Crystal & System & Theory & Remark & Result \\
\hline
bare Cu(111) & reaction [C2H3O2]* + Hf(OiPr)4 → OiPr* + [C2H3O2]Hf(OiPr)3* (Hf(OiPr)4 = tetraisopropoxohafnium) at a full inhibitor layer of acetic acid (bound by AcOH → C2H3O2* + ½ H2; 6.7 per nm²), 1.48 nm² cell, gas at 10 Pa & transition-state theory on r2SCAN+rVV10 & not checked against measurements; a lower path may exist; with estimated vibrations & lg(A/s⁻¹) for the forward reaction of the adsorbed reactant, T = 250 °C 11.9; log10 of the rate constant from the adsorbed state in s⁻¹ at 250 °C -12.4 \\
TiN (100), bare & tetrakis(tert-butoxo)hafnium adsorbed, 1.78 nm² slab cell, gas phase at 10 Pa & transition-state theory on r2SCAN+rVV10 & not checked against measurements & log10 of the equilibrium fractional coverage by the intact molecule at 250 °C, ignoring reactions 0.0 \\
amorphous Si$_3$N$_4$ film surface with NH$_2$ and NH site densities of 4.3 and 4.3 nm⁻², respectively & HfCl4 adsorbed on a full inhibitor layer of (3-aminopropyl)triethoxysilane (bound by APTES → SiC9H22NO3* + H*; 1.7 per nm²), surface cell area 1.16 nm² & ωB97M-V//r2SCAN+rVV10 & not checked against measurements; one patch of a glass that a learned potential made; the reference layer relaxed to a lower form; the slab has a lower form & molecular ΔE$_{ads}$ (negative for binding) -1.95 eV \\
non-crystalline HfO$_2$ with 6.7 surface OH groups per square nanometer & reaction O-[C3H9Si]* + ZnEt2 → O-ZnEt* + [C3H9Si]Et (ZnEt2 = diethylzinc) at a full inhibitor layer of (dimethylamino)trimethylsilane (bound by SiMe3(NMe2) + H* → SiC3H9* + C2H7N; 2.5 per nm²), surface cell area 1.19 nm² & r2SCAN+rVV10 & one patch of a glass that a learned potential made & reacting Si-C distance at the transition state 2.17 angstrom; reacting Zn-O distance at the transition state 2.12 angstrom; reacting Si-O distance at the transition state 1.84 angstrom; reacting Zn-C distance at the transition state 2.31 angstrom \\
W(110) (clean surface) & reaction HfCp(OMe)3 → Hf(C5H5)(OMe)2* + OMe* (HfCp(OMe)3 = (cyclopentadienyl)trimethoxohafnium) at a full inhibitor layer of butanethiol (bound by BuSH → C4H9S* + ½ H2; 6.1 per nm²), 1.48 nm² slab cell, gas phase at 10 Pa & transition-state theory on rev-vdW-DF2//r2SCAN+rVV10 & not checked against measurements; from a constrained structure, not a true saddle; the final products' energy is unknown; the inhibitors move aside, over an unknown barrier; with estimated vibrations & log10 of net reaction events per site per second at 150 °C, disregarding competing reactions -98.1; log10 of net reaction events per site per second at 250 °C, disregarding competing reactions -80.6; log10 of net reaction events per site per second at 350 °C, disregarding competing reactions -68.6 \\
Ru(0001) (clean surface) & reaction SiC2H5Cl2* → SiCH3Cl* + CH2* + Cl* at a full inhibitor layer of dichlorodimethylsilane (bound by SiMe2Cl2 → SiC2H5Cl2* + ½ H2; 2.5 per nm²), surface cell area 1.57 nm² & transition-state theory on optB88-vdW//r2SCAN+rVV10 & r2SCAN+rVV10 missed its lab check on layers' densities and losses; faster ways of decomposing weren't searched; for a layer that isn't crowded; no saddle was found; other bonds change too; some of the layer's molecules broke further as it was packed; the product can fall back, so it assumes a further step that takes 1 s; the products may lie far above their lowest places; with estimated vibrations & log10 of net reaction events per site per second at 150 °C, disregarding competing reactions 12.7; log10 of net reaction events per site per second at 250 °C, disregarding competing reactions 10.5; log10 of net reaction events per site per second at 350 °C, disregarding competing reactions 8.8; log10 of net reaction events per site per second at 450 °C, disregarding competing reactions 7.6 \\
dehydrated a-SiO$_2$ (1.4 free OH nm⁻², strained and exposed Si) & reaction O-H* + HfCl4 → O-HfCl3* + HCl at a full inhibitor layer of (dimethylamino)trimethylsilane (bound by SiMe3(NMe2) → SiC3H9* + C2H6N*; 0.7 per nm²), 1.45 nm² slab cell, gas phase at 10 Pa & transition-state theory on ωB97M-V//r2SCAN+rVV10 & not checked against measurements; one patch of a glass that a learned potential made; the slab has a lower form; with estimated vibrations & Arrhenius E$_a$ of the reaction from the adsorbed state at 250 °C 0.69 eV; log10 of the rate constant from the adsorbed state in s⁻¹ at 250 °C 7.1; common logarithm of the rate coefficient for the reverse process (per second) at 250 °C 9.0; log10 of the reactive uptake coefficient at 250 °C -1.4 \\
(0001) surface of wurtzite CoO bearing 5.7 bridging OH groups per square nanometre, representing cobalt native oxide & reaction C6H11O* + H2O → C6H12O + OH* at a full inhibitor layer of 3-hexyne (bound by hexyne + H* → C6H11*; 2.8 per nm²), surface cell area 1.40 nm² & rev-vdW-DF2//r2SCAN+rVV10 & r2SCAN+rVV10 missed its lab check on layers' densities and losses; a higher saddle may lie on the way; the top comes before the co-reactant splits; this method nearly closes the oxide's gap & energy of the transition state with respect to the separated reactants 0.60 eV \\